{"compound": "Ga on Si's site near the interface of amorphous SiO2 on amorphous InGaZnO4 (model 2)", "system": "2.8 Å into the amorphous SiO2 from interface 1, at a site bonded to 4 O", "method": "hybrid DFT (HSE06)", "remark": "one site in one model; shallow levels aren't counted; a charge that is stable in HSE06 wasn't tried in r2SCAN", "stable charge state at the a-InGaZnO4 VBM [e]": 1, "charge state of lowest formation energy at the conduction band minimum of amorphous InGaZnO4 [e]": -1}